When the gas-phase dissociation CFBr2⁺ → CBr2⁺ + F is calculated with ωB97M-V//ωB97X-D3(BJ) (remark: not checked against measurements), the dissociation energy at 0 K is 5.12 eV.
When the gas-phase dissociation Ru(CNMe)⁻ → Ru⁻ + CNMe (CNMe: methyl isocyanide) is calculated with ωB97M-V//ωB97X-D3(BJ) (remark: not checked against measurements; unsure, as CCSD(T) disagrees; an atom's spin-orbit lowering may be too small), the dissociation energy at 0 K is 1.44 eV.
When the gas-phase dissociation SbH2(SH)⁺ → SbH(SH) + H⁺ is calculated with ωB97M-V//ωB97X-D3(BJ) (remark: not checked against measurements), the dissociation energy at 0 K is 7.14 eV.
When the gas-phase dissociation VF4⁺ → VF3 + F⁺ is calculated with ωB97M-V//ωB97X-D3(BJ) (remark: not checked against measurements), the dissociation energy at 0 K is 11.23 eV.
When gas-phase bond cleavage of the BCl cation yielding B + Cl⁺ is calculated with ωB97M-V//ωB97X-D3(BJ) (remark: not checked against measurements), the dissociation energy at 0 K is 8.39 eV.
When O⁺ elimination from TeO2Br2⁺ in vacuum to yield TeOBr2 is calculated with ωB97M-V//ωB97X-D3(BJ) (remark: not checked against measurements), the dissociation energy at 0 K is 5.09 eV.
We ran ωB97M-V//ωB97X-D3(BJ) on removal of one neutral chlorine atom from SiHClI⁺ in vacuum to leave SiHI⁺ (remark: not checked against measurements) and found that its dissociation energy at 0 K is 4.54 eV.
When the gas-phase dissociation Ru(NH2)⁺ → Ru⁺ + NH2 is calculated with ωB97M-V//ωB97X-D3(BJ) (remark: not checked against measurements; an atom's spin-orbit lowering may be too small), the dissociation energy at 0 K is 2.40 eV.
We ran ωB97M-V//ωB97X-D3(BJ) on TeCl⁻ formation by gas-phase elimination of atomic O from TeOCl⁻ (remark: not checked against measurements; a ground state's spin is unsure) and found that its dissociation energy at 0 K is 3.39 eV.
We ran ωB97M-V//ωB97X-D3(BJ) on the gas-phase dissociation ZrCl4(SMe2)⁻ → ZrCl3(SMe2)⁻ + Cl (remark: not checked against measurements; a ground state's spin is unsure) and found that its dissociation energy at 0 K is 5.20 eV.
When the gas-phase dissociation RhCp(CO)(NMe3)⁺ → RhCp(CO)⁺ + NMe3 is calculated with ωB97M-V//ωB97X-D3(BJ) (remark: not checked against measurements), the dissociation energy at 0 K is 2.15 eV.
We ran ωB97M-V//ωB97X-D3(BJ) on loss of Cl⁻ from gaseous PCl4⁻ to give PCl3 (remark: not checked against measurements) and found that its dissociation energy at 0 K is 1.04 eV.
We ran ωB97M-V//ωB97X-D3(BJ) on the gas-phase dissociation RhCp(CNMe)⁻ → Rh(CNMe) + Cp⁻ (CNMe: methyl isocyanide) (remark: not checked against measurements) and found that its dissociation energy at 0 K is 2.15 eV.
We ran ωB97M-V//ωB97X-D3(BJ) on the gas-phase dissociation PH2(OMe)⁺ → PH2 + OCH3⁺ (rearranged) (remark: not checked against measurements) and found that its dissociation energy at 0 K is 1.65 eV.
We ran ωB97M-V//ωB97X-D3(BJ) on the gas-phase dissociation Ni(CO)3(CNMe)⁻ → Ni(CO)2(CNMe)⁻ + CO (CNMe: methyl isocyanide) (remark: not checked against measurements; the double hybrid and the other functionals disagree; the ion is at best metastable; a dipole-bound anion wouldn't show in this basis) and found that its dissociation energy at 0 K is 0.35 eV.
We ran ωB97M-V//ωB97X-D3(BJ) on removal of one neutral bromine atom from RhBr2⁺ in vacuum to leave RhBr⁺ (remark: not checked against measurements; includes a large, rough spin-orbit shift; a ground state's spin is unsure) and found that its dissociation energy at 0 K is 1.48 eV.
We ran ωB97M-V//ωB97X-D3(BJ) on the gas-phase dissociation OsMe⁻ → Os + CH3⁻ (remark: not checked against measurements; a ground state's spin is unsure) and found that its dissociation energy at 0 K is 3.31 eV.
When CF3CH2⁻ formation by gas-phase elimination of atomic I from CF3CH2I⁻ (parent molecule: 1,1,1-trifluoro-2-iodoethane) is calculated with ωB97M-V//ωB97X-D3(BJ) (remark: not checked against measurements), the dissociation energy at 0 K is 1.87 eV.
When F⁺ elimination from CoF3⁺ in vacuum to yield CoF2 is calculated with ωB97M-V//ωB97X-D3(BJ) (remark: not checked against measurements; a ground state's spin is unsure), the dissociation energy at 0 K is 7.00 eV.
When the gas-phase dissociation GaMe(NiPr2)⁺ → GaMe + NiPr2⁺ (rearranged) is calculated with ωB97M-V//ωB97X-D3(BJ) (remark: not checked against measurements), the dissociation energy at 0 K is 1.08 eV.
When the gas-phase dissociation SiH3(iBu)⁺ → SiH3 + iBu⁺ (rearranged) is calculated with ωB97M-V//ωB97X-D3(BJ) (remark: not checked against measurements), the dissociation energy at 0 K is 0.50 eV.
When the gas-phase dissociation GaHCl⁺ → GaH + Cl⁺ is calculated with ωB97M-V//ωB97X-D3(BJ) (remark: not checked against measurements), the dissociation energy at 0 K is 8.35 eV.
When the gas-phase dissociation TiCl3(acac)⁻ → TiCl2(acac)⁻ + Cl (acac: acetylacetonato) is calculated with ωB97M-V//ωB97X-D3(BJ) (remark: not checked against measurements; far from the other functionals; a ground state's spin is unsure; spin-contaminated), the dissociation energy at 0 K is 3.98 eV.
We ran ωB97M-V//ωB97X-D3(BJ) on the gas-phase dissociation SnMe3(CH2Ph)⁺ → SnMe3 + CH2Ph⁺ (remark: not checked against measurements) and found that its dissociation energy at 0 K is 2.25 eV.